## AlN [P63mc], recoiling Al atom, wurtzite structure, bonded to 4 N, 192-atom cell at 0 K, kicked along [-0.51 0.89 -0.38 -1], 42° from pointing at a bonded neighbour, on a line that passes 0.5 Å from the N atom 4.3 Å ahead, one trajectory after a recoil of 51.4 eV
r2SCAN molecular dynamics results
potential energy over the perfect crystal's (at 35.64 fs): 28.41 eV
potential energy over the perfect crystal's (at 54.31 fs): 35.15 eV
potential energy over the perfect crystal's (at 81.29 fs): 33.22 eV
potential energy over the perfect crystal's (at 120.12 fs): 31.04 eV
potential energy over the perfect crystal's (at 181.94 fs): 27.54 eV
potential energy over the perfect crystal's (at 271.56 fs): 22.97 eV

## cubic Si (silicon) [Fd3̄m, #227], primary Si recoil, PKA coordinated by 4 Si, 144-atom supercell, 0 K, recoil direction [-0.04 -0.73 1], 35° from the direction to a bonded neighbor, impact parameter 0.6 Å with the Si atom 3.8 Å ahead, single trajectory, PKA energy 27.1 eV
HSE06 on r2SCAN geometries results
remark: not checked against measurements
potential energy over the perfect crystal's (at the trajectory's highest frame): 23.98 eV